{"formula": "gas-phase dissociative ionization e⁻ + ScEtCl2 → ScEtCl + Cl⁺ + 2 e⁻", "xc": "B2GP-PLYP-D3(BJ)//ωB97X-D3(BJ)", "remark": "not checked against measurements", "thermochemical threshold energy at 0 K [eV]": 18.34}
{"formula": "the gas-phase dissociative electron attachment e⁻ + Si(NH2)(OMe) → Si(OMe)⁻ + NH2", "xc": "CCSD(T)//ωB97X-D3(BJ)", "remark": "not checked against measurements", "thermochemical threshold energy at 0 K [eV]": 3.98}
{"formula": "ion-pair production in the gas phase (e + MoCl₃Br → MoCl₂Br⁺ + Cl⁻ + e)", "xc": "r²SCAN-D4//ωB97X-D3(BJ)", "remark": "not checked against measurements", "thermochemical threshold energy at 0 K [eV]": 8.76}
{"formula": "e + WHCl₄ → H + WCl₄+ + 2e (dissociative ionization, gas phase)", "xc": "r²SCAN-D4//ωB97X-D3(BJ)", "remark": "not checked against measurements", "thermochemical threshold energy at 0 K [eV]": 9.89}
{"formula": "gas-phase ion-pair formation e⁻ + VO(OMe)2 → VO(OMe)⁻ + OCH3⁺ (rearranged) + e⁻", "xc": "CCSD(T)//ωB97X-D3(BJ)", "remark": "not checked against measurements; some of this molecule's thresholds have a large triples correction", "thermochemical threshold energy at 0 K [eV]": 10.47}
{"formula": "gas-phase ion-pair formation e⁻ + ZrCp2Me → ZrCp2⁺ + CH3⁻ + e⁻", "xc": "r²SCAN-D4//ωB97X-D3(BJ)", "remark": "not checked against measurements", "thermochemical threshold energy at 0 K [eV]": 8.13}
{"formula": "dissociative ionization of gaseous IrO₂Br into IrO₂ + Br⁺ + 2 e⁻ by electron impact", "xc": "B2GP-PLYP-D3(BJ)//ωB97X-D3(BJ)", "remark": "not checked against measurements", "thermochemical threshold energy at 0 K [eV]": 14.81}
{"formula": "dissociative ionization of gaseous BFBr₂ into BBr₂ + F⁺ + 2 e⁻ by electron impact", "xc": "ωB97M-V//ωB97X-D3(BJ)", "remark": "not checked against measurements", "thermochemical threshold energy at 0 K [eV]": 24.54}
{"formula": "gas-phase dissociative ionization e⁻ + GaMe(PH3) → Ga(PH3) + CH3⁺ + 2 e⁻", "xc": "PBE0-D3(BJ)//ωB97X-D3(BJ)", "remark": "not checked against measurements", "thermochemical threshold energy at 0 K [eV]": 12.42}
{"formula": "dissociative ionization of gaseous MoH₂F into MoHF + H⁺ + 2 e⁻ by electron impact", "xc": "CCSD(T)//ωB97X-D3(BJ)", "remark": "not checked against measurements", "thermochemical threshold energy at 0 K [eV]": 16.16}
{"formula": "dissociative ionization of gaseous CoCl(OH) into Co(OH) + Cl⁺ + 2 e⁻ by electron impact", "xc": "ωB97M-V//ωB97X-D3(BJ)", "remark": "not checked against measurements; spin-contaminated", "thermochemical threshold energy at 0 K [eV]": 17.43}
{"formula": "gas-phase dissociative ionization e⁻ + PMe2(OSiMe3) → PMe2⁺ + OSiMe3 + 2 e⁻", "xc": "ωB97M-V//ωB97X-D3(BJ)", "remark": "not checked against measurements", "thermochemical threshold energy at 0 K [eV]": 12.09}
{"formula": "gas-phase dissociative electron attachment e⁻ + GeH2Et2 → GeH2Et + C2H5⁻", "xc": "B2GP-PLYP-D3(BJ)//ωB97X-D3(BJ)", "remark": "not checked against measurements", "thermochemical threshold energy at 0 K [eV]": 3.51}
{"formula": "gas-phase ion-pair formation e⁻ + ZnCl(StBu) → Zn(StBu)⁺ + Cl⁻ + e⁻", "xc": "B2GP-PLYP-D3(BJ)//ωB97X-D3(BJ)", "remark": "not checked against measurements", "thermochemical threshold energy at 0 K [eV]": 8.43}
{"formula": "e + AsO₂Br → O + AsOBr+ + 2e (dissociative ionization, gas phase)", "xc": "CCSD(T)//ωB97X-D3(BJ)", "remark": "not checked against measurements", "thermochemical threshold energy at 0 K [eV]": 13.52}
{"formula": "capture of a free electron by vapor-phase Mo(CO)(PF₃) with dissociation to Mo(CO)⁻ + PF₃", "xc": "PBE0-D3(BJ)//ωB97X-D3(BJ)", "remark": "not checked against measurements; a ground state's spin is unsure", "thermochemical threshold energy at 0 K [eV]": 0.82}